First-principles data

According to GGA-PBEsol, the Σ7 (111) twist grain boundary in fcc Ag (remark: the same calculation in r2SCAN missed its lab check; sensitive to the k-points) has a γGB of 0.256 J m-2.
According to r2SCAN+rVV10, a free-standing (110) film of 8 cation layers cut from monoclinic (P21/c) ZrO2 (in-plane lattice relaxed, with areas as cut, bare) (remark: not checked against measurements) has an effective co-ordination number of cation layer 1, counting inwards from each face and averaging the two of 5.3, an effective co-ordination number of cation layer 2, counting inwards from each face and averaging the two of 6.4, an effective co-ordination number of cation layer 3, counting inwards from each face and averaging the two of 6.6 and an effective co-ordination number of cation layer 4, counting inwards from each face and averaging the two of 6.6.
According to r2SCAN+rVV10, an isolated slab with 8 metal-atom layers built from bulk Fm-3m HfO₂ in the (110) orientation (with 3 H2O taken up on each face per 36 Å² cell) (remark: not checked against measurements; the film left that phase as it relaxed, and what it became depends on the search; some molecules are loosely bound and turn easily; sensitive to the arrangement of H) has a cation interlayer relaxation Δd_7,8 vs. bulk (counted from the higher-E_vac surface) of -8.4 %.
At the r²SCAN level, Ga on Si's site next to a vacancy of Si in diamond cubic Si (Fd-3m) (in the lowest form on its migration path) (remark: this method missed its lab check) shows a lowest eigenvalue of the elastic dipole tensor in charge state -1, with the Fermi level at the VBM (positive for lattice expansion) of -8.8 eV, a P2 (principal elastic dipole components ordered P1 ≤ P2 ≤ P3, positive = expansive), q = -1, EF = E_VBM of -2.8 eV and an elastic dipole tensor, max. principal value (q = -1, EF at VBM, > 0 for expansion) of -2.8 eV.
According to HSE06 ΔSCF, an O atom (bonded to 1 Zn at 1.95 Å and 2 Hf at 2.05 to 2.16 Å; 4.1 Å from the defect's centre; at the interface) at an O vacancy with added 2 H (charge +4; 1.2 Å into the amorphous InGaZn4O7 from the interface) in a stack of amorphous HfO2 on amorphous InGaZn4O7 (remark: atoms' shifts narrowly missed their lab check; one small model of the interface; includes a wider rearrangement of the stack; the passivant doesn't stay bonded at the defect) has an O 1s BE shift (reference: mean peak position inside the amorphous InGaZn₄O₇, defect absent) of -0.16 eV.
According to r2SCAN+rVV10, one Ir atom on unsupported monolayer h-BN with a hole formed by removing one N and its three neighbours, its 6 rim atoms replaced with O (where it lands) has an electrons lost by Ir according to Bader charge analysis of -0.01 e, a site-projected moment of Ir (Hirshfeld scheme) of 2.83 Bohr magnetons, a total spin moment M_tot of 3 Bohr magnetons and a shortest Ir-O distance of 2.47 Å.
According to rev-vdW-DF2//r2SCAN+rVV10, GaMe3 adsorbed on Ge(100)-(2×1), with one Cl on each dimer atom (coverage 0.78 per nm², intact) (remark: not checked against measurements; at best metastable, as a reacted form is lower in r2SCAN+rVV10) has an adsorption energy, defined as E(adsorbate/surface) − E(surface) − E(free adsorbate) of -0.31 eV.
At the GGA-PBEsol level, polar orthorhombic (Pca21) Hf0.5Zr0.5O2 ((111) film at +3% biaxial strain, one quasi-random Hf16Zr16O64 cell, single domain, axis 1 the long one and 3 along the polarization as counted from fluorite) (remark: not checked against measurements) shows a piezoelectric stress coefficient e33 of -1.80 C m⁻², a piezoelectric stress coefficient e31 of -3.43 C m⁻², a piezoelectric stress coefficient e32 of -2.29 C m⁻², a piezoelectric stress coefficient e15 of -0.56 C m⁻² and a piezoelectric stress coefficient e24 of 0.80 C m⁻².